DFT results

oxygen vacancy in TaN(001)/a-SiO₂/TaN(001) stack with oxygen content raised by 4.0 atoms per nm², in amorphous SiO₂, 8.0 Å from the outermost electrode layer at interface 2, site with 2 Si nearest neighbours, areal density 8.0×10¹³ cm⁻²; LAK (remark: one site in one model; unstable Bader basins); defect-to-electrode electron transfer (Bader charge analysis): 0.02